With HSE06 on r²SCAN geometries, we obtain for an In atom (bonded to 5 O at 2.04 to 2.24 Å) in amorphous In-Ga oxide (In:Ga = 2:1) (defect-free, quenched sample 3) (remark: such values missed their lab check, which had only other elements; a learned potential made the glass) a quadrupole coupling C_Q of ¹¹⁵In of -173 MHz.
With LAK on r²SCAN geometries, we obtain for an In atom (bonded to 5 O; 3.28 Å from the defect) at interstitial H (charge -1; as H on metal; nearest metals Zn at 1.9 Å, In at 2.0 Å, Zn at 2.1 Å, Zn at 2.8 Å and In at 3.3 Å) in amorphous In-Zn-O with In:Zn = 2:1 (remark: such values missed their lab check, which had only other elements; a learned potential made the glass; usually not the lowest form at this charge) a quadrupole coupling C_Q of ¹¹⁵In of -125 MHz.
Calculations on an In atom (bonded to 5 O; to 6 O without the defect; 2.49 Å from the defect) at interstitial H (charge -1; as a hydroxyl; nearest metals Zn at 2.2 Å, In at 2.4 Å, In at 2.5 Å, In at 2.7 Å and In at 3.1 Å) in amorphous In-Zn oxide (In:Zn = 5:1) with DFT (r2SCAN) (remark: such values missed their lab check, which had only other elements; a learned potential made the glass; the structure isn't a minimum in HSE06; it may ionize in a larger cell; metals trap two of the electrons, and in HSE06 such forms are almost never as stable as charge +1; includes a lasting rearrangement of the glass) yield a quadrupole coupling C_Q of ¹¹⁵In of 141 MHz and a field-gradient asymmetry η of 0.87.
With LAK on r²SCAN geometries, we obtain for an In atom (bonded to 6 O; 3.99 Å from the defect) at an O vacancy with one H 2.1 Å away (charge -1; as H on metal; the missing O was bonded to 1 In and 2 Ga; the metals nearest to the vacant site are Ga at 1.6 Å, Ga at 1.6 Å, In at 2.3 Å, Ga at 3.5 Å and Ga at 3.8 Å) in In-Ga-Zn oxide (amorphous, 2:3:1 metal atomic ratio) (remark: such values missed their lab check, which had only other elements; a learned potential made the glass; metals trap two of the electrons, and in HSE06 such forms are almost never as stable as charge +1) a quadrupole coupling C_Q of ¹¹⁵In of -61 MHz.
With DFT (r2SCAN), we obtain for an In atom (bonded to 5 O; to 6 O without the defect; 2.33 Å from the defect) at an O vacancy (charge +2; the missing O was bonded to 3 In and 1 Zn; nearest metals In at 2.3 Å, In at 2.3 Å, Zn at 2.5 Å, In at 2.5 Å and Ga at 3.4 Å) in In-Ga-Zn oxide (amorphous, 3:2:1 metal atomic ratio) (remark: such values missed their lab check, which had only other elements; a learned potential made the glass; includes a lasting rearrangement of the glass) a quadrupole coupling C_Q of ¹¹⁵In of 156 MHz and a field-gradient asymmetry η of 0.30.